Computed values

Compound	Case	Functional	Remark	QCC C_Q for In-115 [MHz]
amorphous InGaZnO4 (a-InGaZnO4)	In atom (bonded to 6 O; 2.65 Å from the defect) at an O vacancy holding two H (charge +2; as one H on metal and a hydroxyl; the missing O was bonded to 3 In and 1 Zn; nearest metals In at 1.8 Å, Zn at 2.0 Å, In at 2.4 Å, In at 2.6 Å and Ga at 3.5 Å)	LAK on r²SCAN geometries	such values missed their lab check, which had only other elements; a learned potential made the glass; includes a lasting rearrangement of the glass	-397